Calculated properties

Within r2SCAN, P_i migration in tantalum disilicide (space group P6222) (on the way P takes a site of Si and pushes that atom out) (remark: not checked against measurements) is found to have a migration barrier for diffusion along [001] (without zero-point energy) of 0.80 eV and a migration barrier for diffusion along [001] (with zero-point energy) of 0.78 eV.
C_i migration in Ru2Al3 (space group I4/mmm) was studied in PBEsol on rescaled r²SCAN geometries (remark: not checked against measurements), where its migration barrier for diffusion along [001] (without zero-point energy) equals 1.90 eV and its migration barrier for diffusion along [001] (with zero-point energy from r2SCAN) equals 1.88 eV.
Within PBEsol on rescaled r²SCAN geometries, O_i migration in Ta4N5 (space group I4/m) (remark: not checked against measurements) is found to have a migration barrier for diffusion along [001] (without zero-point energy) of 1.82 eV and a migration barrier for diffusion along [001] (with zero-point energy from r2SCAN) of 1.80 eV.
Within r²SCAN+rVV10 on rescaled r²SCAN geometries, C_i migration in zirconium disilicide (space group Cmcm) (remark: not checked against measurements; one hop wasn't confirmed by a DFT saddle, so a barrier may be higher) is found to have a migration barrier for diffusion along [001] (without zero-point energy) of 1.19 eV and a migration barrier for diffusion along [001] (with zero-point energy from r2SCAN) of 1.15 eV.